Crystal  Space group  Functional  Remark  E_f [eV per atom]  experimental value
Zr₄CO  No. 10  WC  -  -1.30  -
PbCdAg₂S₂Se₂  No. 42  HSE  -  -0.32  -
Ba2As  Fm-3m  r²SCAN  -  -1.11  -
TiYB₄  No. 71  GGA-PBEsol  -  -0.75  -
Mo₂WS₅Se  No. 156  GGA-PBEsol  doubtful: it includes the strain energy of another functional's geometry  -0.96  -
PdCuAs  No. 216  r²SCAN  -  -0.12  -
ZnCuPt₂  No. 25  rSCAN  doubtful: it includes the strain energy of another functional's geometry  -0.32  -
TiHf₂Mg  No. 123  HSE  -  0.06  -
HfTi₂N₃  No. 71  optB88-vdW  -  -2.06  -
CuPdCaP₂  No. 119  GGA-PBEsol  -  -0.79  -
Zn₄KP₃  No. 166  GGA-PBEsol  -  -0.30  -
Cu2CdGeS2Te2  C2  LDA  -  -0.27  -
NbHfSi₂As₂  No. 99  rev-vdW-DF2  -  -0.67  -
ordered Hf₀.₅Zr₀.₅RuSb  No. 115  PET-OMAD-S (machine-learned potential)  -  -0.56  -
Nb4CN  P-3m1  GGA-PBEsol  -  -0.76  -
YCsSe₂  No. 164  MS0  -  -1.88  -
Zr₂N₂Se  No. 164  r²SCAN  -  -1.92  -
MoNiGe  P-6m2  SCAN+rVV10  -  -0.10  -
Cs3RbBr8  Cm  PET-OMat-S+D3(BJ) (machine-learned potential)  -  -1.52  -
Bi₃ScSe₄Cl₄  No. 8  rVV10  -  -1.05  -
NbW3Ru2C3  P3m1  LDA  doubtful: it includes the strain energy of another functional's geometry  0.08  -
WNiF₆  No. 148  r²SCAN  -  -2.47  -
ZnMo₄C₂P  No. 187  GGA-PBEsol  -  -0.19  -
ordered LiZn₀.₅Cd₀.₅InSe₃  No. 1  HSE  -  -0.93  -
OII-HfO₂  -  GGA-PBEsol  -  -3.48  HfO2 (phase not stated): formation enthalpy = -1110 kJ/mol
AlBiPAs  No. 115  PET-MAD-S 1.6 (machine-learned potential)  -  -0.06  -
BiSeO  No. 139  r²SCAN  -  -0.83  -
Sr4CdSnP2As2  Pm  optB88-vdW  doubtful: it includes the strain energy of another functional's geometry  -0.91  -
Ti2Ni3  C2/m  r2SCAN+rVV10  -  -0.35  -
ScPt2In  P63/mmc  r2SCAN+D3(BJ)-ATM  -  -1.00  -
ordered InSe₀.₂₅S₀.₇₅  No. 6  r2SCAN+D3(BJ)  -  -0.73  -
LiNbO3-type ZnTiO3  R3c  optB88-vdW  -  -2.75  ZnTiO3 (R-3): formation enthalpy = -309.1 kcal/mol (298 K)